Relaxed structures from a DFT study of these cases:
- a 2-atom Ti cluster on Si(100)-(2×1), with one H on each dimer atom
- a single Ti adatom on Si(100)-(2×1), with one H on each dimer atom
- a 3-atom Ti cluster on Si(100)-(2×1), with one H on each dimer atom

They can include metastable forms and reference structures, such as a clean host or a free molecule. Learned potentials proposed many of the starting structures, and made any amorphous part.

A slab (H24Si56Ti, net moment 2 μB), relaxed in r2SCAN+rVV10 with the first 32 atoms held:
81
Lattice="10.8715 0 0 0 10.8715 0 0 0 28.8" pbc="T T F"
H 0.804 0.807 2.006
H 6.238 0.805 2
H 1.911 1.913 2.006
H 7.349 1.916 2
H 3.522 3.525 2.006
H 8.956 3.523 2
H 4.629 4.631 2.006
H 10.066 4.633 2
H 0.802 6.241 2
H 6.24 6.243 2.006
H 7.347 7.349 2.006
H 1.913 7.351 2
H 3.52 8.959 2
H 8.958 8.961 2.006
H 4.631 10.069 2
H 10.064 10.067 2.006
Si -0.001 0.001 2.928
Si 5.434 0.001 2.928
Si 2.716 2.719 2.928
Si 8.152 2.719 2.928
Si -0.001 5.437 2.928
Si 5.434 5.437 2.928
Si 2.716 8.155 2.928
Si 8.152 8.155 2.928
Si 4.076 1.36 4.287
Si 9.511 1.36 4.287
Si 1.358 4.078 4.287
Si 6.793 4.078 4.287
Si 4.076 6.796 4.287
Si 9.511 6.796 4.287
Si 1.358 9.514 4.287
Si 6.793 9.514 4.287
Si 8.127 0.016 5.635
Si 5.46 2.704 5.635
Si 10.848 2.741 5.641
Si 2.702 5.463 5.635
Si 0.014 8.129 5.634
Si 2.739 10.851 5.641
Si 8.178 5.411 5.662
Si 5.409 8.181 5.662
Si 1.358 1.36 6.915
Si 4.074 4.076 6.923
Si 9.514 9.516 6.923
Si 6.794 1.361 7.042
Si 1.358 6.796 7.042
Si 6.793 6.796 6.951
Si 9.519 4.07 7.085
Si 4.067 9.522 7.085
Si 0.001 0.003 8.239
Si 2.715 2.717 8.238
Si 5.415 5.418 8.295
Si 8.171 8.174 8.293
Si 5.438 0.036 8.446
Si 8.148 2.686 8.447
Si 0.032 5.441 8.446
Si 2.683 8.151 8.446
Si 9.585 1.281 9.721
Si 4.002 1.44 9.72
Si 1.436 4.005 9.72
Si 1.279 9.587 9.722
Si 6.784 4.088 9.774
Si 4.084 6.786 9.773
Si 9.501 6.806 9.773
Si 6.803 9.506 9.771
Ti 6.793 6.798 9.946
Si 2.211 0.507 10.933
Si 0.505 2.214 10.933
Si 4.929 3.227 10.947
Si 3.223 4.932 10.947
Si 10.362 8.66 10.947
Si 8.657 10.365 10.947
Si 8.457 5.133 11.162
Si 5.128 8.464 11.158
H 7.429 6.161 11.728
H 6.155 7.437 11.728
H 2.584 0.137 12.328
H 0.134 2.586 12.327
H 5.274 2.84 12.347
H 2.837 5.278 12.347
H 10.745 8.312 12.348
H 8.308 10.749 12.347

A slab (H24Si56Ti, net moment 2 μB), relaxed in PBEsol with the first 32 atoms held:
81
Lattice="10.8715 0 0 0 10.8715 0 0 0 28.8" pbc="T T F"
H 0.804 0.807 2.006
H 6.238 0.805 2
H 1.911 1.913 2.006
H 7.349 1.916 2
H 3.522 3.525 2.006
H 8.956 3.523 2
H 4.629 4.631 2.006
H 10.066 4.633 2
H 0.802 6.241 2
H 6.24 6.243 2.006
H 7.347 7.349 2.006
H 1.913 7.351 2
H 3.52 8.959 2
H 8.958 8.961 2.006
H 4.631 10.069 2
H 10.064 10.067 2.006
Si -0.001 0.001 2.928
Si 5.434 0.001 2.928
Si 2.716 2.719 2.928
Si 8.152 2.719 2.928
Si -0.001 5.437 2.928
Si 5.434 5.437 2.928
Si 2.716 8.155 2.928
Si 8.152 8.155 2.928
Si 4.076 1.36 4.287
Si 9.511 1.36 4.287
Si 1.358 4.078 4.287
Si 6.793 4.078 4.287
Si 4.076 6.796 4.287
Si 9.511 6.796 4.287
Si 1.358 9.514 4.287
Si 6.793 9.514 4.287
Si 8.123 0.018 5.631
Si 5.464 2.702 5.631
Si 10.848 2.742 5.637
Si 2.7 5.466 5.631
Si 0.016 8.126 5.631
Si 2.74 10.85 5.638
Si 8.181 5.408 5.656
Si 5.406 8.184 5.656
Si 1.357 1.36 6.906
Si 4.065 4.067 6.911
Si 6.793 6.796 6.932
Si 9.522 9.524 6.911
Si 6.793 1.36 7.039
Si 1.357 6.796 7.038
Si 9.52 4.069 7.076
Si 4.066 9.523 7.077
Si 0.004 0.007 8.233
Si 2.711 2.713 8.233
Si 5.411 5.413 8.263
Si 8.176 8.178 8.263
Si 5.439 0.029 8.435
Si 8.148 2.691 8.435
Si 0.027 5.441 8.435
Si 2.688 8.15 8.435
Si 9.582 1.285 9.708
Si 4.005 1.435 9.708
Si 1.433 4.007 9.708
Si 6.781 4.103 9.749
Si 4.101 6.784 9.749
Si 9.486 6.808 9.749
Si 6.806 9.488 9.749
Si 1.282 9.584 9.707
Ti 6.793 6.796 9.879
Si 2.209 0.509 10.912
Si 0.506 2.211 10.912
Si 4.928 3.235 10.912
Si 3.233 4.93 10.912
Si 10.354 8.662 10.912
Si 8.659 10.357 10.912
Si 8.45 5.139 11.125
Si 5.137 8.452 11.125
H 7.395 6.194 11.658
H 6.192 7.397 11.658
H 2.584 0.134 12.319
H 0.131 2.586 12.319
H 5.283 2.863 12.327
H 2.86 5.285 12.327
H 10.727 8.307 12.327
H 8.304 10.729 12.327

A slab (H24Si56Ti, net moment 2 μB), relaxed in rev-vdW-DF2 with the first 32 atoms held:
81
Lattice="10.8715 0 0 0 10.8715 0 0 0 28.8" pbc="T T F"
H 0.804 0.807 2.006
H 6.238 0.805 2
H 1.911 1.913 2.006
H 7.349 1.916 2
H 3.522 3.525 2.006
H 8.956 3.523 2
H 4.629 4.631 2.006
H 10.066 4.633 2
H 0.802 6.241 2
H 6.24 6.243 2.006
H 7.347 7.349 2.006
H 1.913 7.351 2
H 3.52 8.959 2
H 8.958 8.961 2.006
H 4.631 10.069 2
H 10.064 10.067 2.006
Si -0.001 0.001 2.928
Si 5.434 0.001 2.928
Si 2.716 2.719 2.928
Si 8.152 2.719 2.928
Si -0.001 5.437 2.928
Si 5.434 5.437 2.928
Si 2.716 8.155 2.928
Si 8.152 8.155 2.928
Si 4.076 1.36 4.287
Si 9.511 1.36 4.287
Si 1.358 4.078 4.287
Si 6.793 4.078 4.287
Si 4.076 6.796 4.287
Si 9.511 6.796 4.287
Si 1.358 9.514 4.287
Si 6.793 9.514 4.287
Si 8.126 0.015 5.645
Si 5.461 2.705 5.645
Si 2.703 5.463 5.645
Si 0.013 8.129 5.645
Si 10.849 2.74 5.651
Si 8.179 5.41 5.671
Si 5.408 8.181 5.671
Si 2.738 10.851 5.651
Si 1.357 1.36 6.935
Si 4.072 4.074 6.943
Si 9.515 9.518 6.943
Si 6.793 6.796 6.967
Si 6.793 1.36 7.059
Si 9.52 4.069 7.101
Si 1.357 6.796 7.059
Si 4.067 9.522 7.101
Si 0.001 0.004 8.268
Si 2.714 2.716 8.268
Si 5.416 5.418 8.318
Si 8.171 8.173 8.318
Si 5.44 0.032 8.469
Si 8.146 2.688 8.469
Si 0.03 5.443 8.469
Si 2.685 8.149 8.469
Si 9.581 1.284 9.756
Si 4.006 1.437 9.756
Si 1.434 4.008 9.756
Si 6.786 4.092 9.809
Si 4.09 6.788 9.808
Si 9.497 6.803 9.808
Si 6.801 9.499 9.808
Si 1.281 9.584 9.756
Ti 6.793 6.796 9.979
Si 2.213 0.505 10.976
Si 0.502 2.216 10.976
Si 4.933 3.226 10.989
Si 3.224 4.935 10.988
Si 10.363 8.656 10.988
Si 8.654 10.366 10.988
Si 8.469 5.12 11.213
Si 5.118 8.472 11.213
H 7.425 6.164 11.758
H 6.162 7.427 11.758
H 2.59 0.128 12.379
H 0.125 2.593 12.379
H 5.291 2.837 12.397
H 2.835 5.293 12.397
H 10.752 8.299 12.396
H 8.296 10.754 12.396
